Simulation summary

crystal  symmetry  case  method  remark  result
HfVSe4  P21/m, no. 11  2D form, 1 layer  r²SCAN+D3(BJ)  -  formation energy per atom -1.07 eV per atom
SrPdSb  P63/mmc, no. 194  (11-20) face, 11.2 Å film  hybrid DFT (HSE06)  -  work function 4.07 eV
Cd2HgSe2Te  Cm, no. 8  (010) face, 8.8 Å film  DFT (r2SCAN)  -  IP 5.70 eV
Ta4SnC2As  P-6m2, no. 187  (11-20) face, 4.9 Å film  hybrid DFT (HSE06)  -  work function 3.91 eV
In4SbSe3  I4/mmm, no. 139  Vac_In (q = 0) (next to 2 Sb and 4 Se), 32-atom cell  HISS  -  electronic DOS in a window of about ±0.4 eV centered on the Fermi energy 0.254 states/eV per atom
AgGaSn2  P4/mmm, no. 123  Ge_Sn, 12.5% Ge  DFT (PBEsol)  doubtful  electronic DOS in a window of about ±0.4 eV centered on the Fermi energy 0.351 states/eV per atom
MnSi2  I4/mmm, no. 139  -  PBEsol+SOC  -  calculated E_gap 0.00 eV
SnGe11  R3  N substituting for Ge (site 2 of 7), 1 in 44  MACE-MPA-0 (machine-learned potential)  -  ΔE_sub 2.04 eV
GaSiO3  P-31m, no. 162  -  hybrid DFT (HSE06)  -  calculated E_gap 5.41 eV
Mg3ZnIn  C2/m, no. 12  (001) face, 9.3 Å film  hybrid DFT (HSE06)  -  electronic DOS in a window of about ±0.2 eV centered on the Fermi energy 0.343 states/eV per atom
SrPd4Si4  I4/m, no. 87  (100) face, 8.3 Å film  hybrid DFT (HSE06)  -  electronic DOS in a window of about ±0.2 eV centered on the Fermi energy 0.177 states/eV per atom
Pd3NiSi4  Pm, no. 6  Ge_Si (site 2 of 4), 1 in 16  DFT (LDA)  doubtful: it includes the strain energy of another functional's geometry  ΔE_sub 0.36 eV
VCo3  P63/mmc, no. 194  (0001) face, 12.0 Å film  DFT (PBEsol)  doubtful  mean nearest-neighbour (NN) spacing 2.401 Å; z_max − z_min of the slab's atomic positions 9.971 Å; minimum nearest-neighbour distance 2.346 Å
SrRhZn  -  slab model of the (100) surface, about 9 Å thick (on the ordered crystal's own axes)  DFT (r2SCAN)  -  work function 3.03 eV
Ba2LaRuO6  P-1, no. 2  Cs_Ba, 1 in 6  DFT (PBEsol)  not the ground state  total spin moment ms of the cell 8 μ_B; max. atomic spin moment ms 1.483 μ_B
monoclinic Cu2SiS3  Cc  Cr substituting for Cu (site 1 of 2), 25% Cr  PBEsol+DMFT  -  largest paramagnetic-state d-shell local moment at long times 4.688 μ_B; largest instantaneous d-electron local moment 4.723 μ_B
B2 PtAl  Pm-3m  (110) surface, 6.5 Å film  PET-OMat-S (machine-learned potential)  -  surface energy γ 0.95 J m⁻²
Hf2VZn  P4/mmm, no. 123  (110) face, 16.2 Å film  DFT (PBEsol)  doubtful  work function 4.29 eV
LaYO2Te  I4mm, no. 107  (100) face, 6.0 Å film  hybrid DFT (HSE06)  -  calculated E_gap 0.00 eV
Pd2AuSn4  R-3m, no. 166  (10-11) face, 3.7 Å film  DFT (PBEsol)  -  work function 4.33 eV
Na2ZrCl6  R-3, no. 148  2D form, 3 layers  rVV10  -  calculated E_gap 3.58 eV
HgAl2SnO6  R-3, no. 148  -  DFT (r2SCAN)  -  formation energy per atom -2.18 eV per atom
La3W2N6  I4/mmm, no. 139  B_i (q = 0), 33-atom cell, from the pure elements  DFT (r2SCAN)  -  formation energy E_f 1.15 eV
Fe13Ge3  Pm-3m, no. 221  Mn_Ge, 1 in 6  DFT (r2SCAN)  doubtful: it includes the strain energy of another functional's geometry  ΔE_sub 0.57 eV
AgIn4AlTe8  P-42m, no. 111  -  DFT (LDA)  -  elastic stiffness constant C13 29.37 GPa; elastic stiffness constant C33 48.13 GPa; elastic stiffness constant C44 21.54 GPa; ν_VRH 0.305
Ag4TeO4S  P213  Cu substituting for Ag (3-fold site), 1 in 16  DFT (PBEsol)  -  ΔE_sub 0.26 eV
B3NPAs  Cm, no. 8  (010) face, 4.4 Å film  r²SCAN+D4  -  calculated minimum vertical band gap 0.446 eV
YSb4Te7  P-3m1, no. 164  Sb_i (q = 0), 36-atom cell, from the pure elements  HSE06+D3(BJ)  doubtful: it includes the strain energy of another functional's geometry  formation energy E_f -0.17 eV
Co3PtCu8Al2  Pm, no. 6  -  DFT (PBEsol)  -  average volume per atom 11.9 A^3/atom
CaY2O4  Fd-3m, no. 227  -  SevenNet-0 (machine-learned potential)  -  bulk modulus B 109 GPa
ZrTi2Ir  Ama2, no. 40  -  DFT (r2SCAN)  -  mass density 9.253 g/cm^3; average distance between Ti and its 14 nearest neighbours 2.985 Å; average distance between Zr and its 14 nearest neighbours 2.998 Å
ScGeSbTe4  P1  neutral Te vacancy (next to 2 Ge and 3 Sb), 28-atom cell, from the pure elements  PET-MAD-S 1.6 (machine-learned potential)  -  formation energy E_f 1.21 eV